DFT results

compound; symmetry; system; method; result; experiment
WC-type TaN; -; (10-10) in-plane biaxial strain of -0.75%; r2SCAN meta-GGA; "unit-cell parameter c 2.863 angstrom; ρ_calc 15.20 g/cm^3; nearest-neighbor distance averaged over all atoms 2.213 angstrom; shortest Ta–neighbor distance in the first coordination shell 2.213 angstrom; maximum distance from Ta to its first-shell neighbors 2.223 angstrom; out-of-plane strain normal to (10-10) 0.410 %"; "TaN (WC type, P-6m2): c = 2.88 Å (prepared at high pressure); unstrained TaN (phase not stated): density 13.7 g/cm³ (bulk)"
D1a WNi4; -; uniaxial strain ε = +2.4% along [110]; r2SCAN meta-GGA; "unit-cell parameter c 3.468 angstrom; ρ_calc 12.15 g/cm^3; nearest-neighbor distance averaged over all atoms 2.491 angstrom; shortest W–neighbor distance in the first coordination shell 2.501 angstrom; maximum distance from W to its first-shell neighbors 2.589 angstrom; average transverse strain -0.792 %"; unstrained WNi4 (tetragonal b.c., ordered, I4/m): a = 5.73, c = 3.553 Å (X-ray diffraction)
rhombohedral perovskite KNbO3; -; (11-20) in-plane biaxial strain of -2%; r2SCAN meta-GGA; "unit-cell parameter c 6.845 angstrom; ρ_calc 4.715 g/cm^3; nearest-neighbor distance averaged over all atoms 2.062 angstrom; shortest O–neighbor distance in the first coordination shell 1.884 angstrom; maximum distance from O to its first-shell neighbors 2.133 angstrom; out-of-plane strain normal to (11-20) 1.452 %"; unstrained KNbO3 (distorted perovskite, Amm2): density 4.62 g/cm³
magnesium zinc tin arsenide MgZnSn2As4; I-4; (100) in-plane biaxial strain of -1%; r2SCAN meta-GGA; "unit-cell parameter c 11.78 angstrom; ρ_calc 4.963 g/cm^3; nearest-neighbor distance averaged over all atoms 2.524 angstrom; shortest Zn–neighbor distance in the first coordination shell 2.474 angstrom; maximum distance from Zn to its first-shell neighbors 2.475 angstrom; out-of-plane strain normal to (100) 1.078 %"; -